Simulation summary

compound	system	functional	remark	E_des of the gas-phase product [eV]
SiO₂(101) (α-cristobalite, 4.9 single silanols/nm²)	reaction O-H* + InMe2(dmp) → O-InMe(dmp)* + CH4 (first ligand exchange; dmp = 3-dimethylaminopropyl), simulation cell of area 1.63 nm²	HSE06-D3(BJ)//r²SCAN+rVV10 with a ωB97M-V cluster correction	not checked against measurements; includes a rearrangement after desorption	-0.29